{"compound": "BaPb4TeS4", "space_group": "Imm2", "method": "MS1", "remark": "doubtful: it includes the strain energy of another functional's geometry", "mixing energy relative to BaPb4Te5 and BaPb4S5 in the Immm structure [meV/atom]": 7.323}
{"compound": "BaPb4Te2S3", "space_group": "Imm2, #44", "method": "PET-OMat-S (machine-learned potential)", "remark": "doubtful: the cell and its end members may not have kept one structure", "mixing energy relative to BaPb4Te5 and BaPb4S5 in the Immm structure [meV/atom]": 36.99}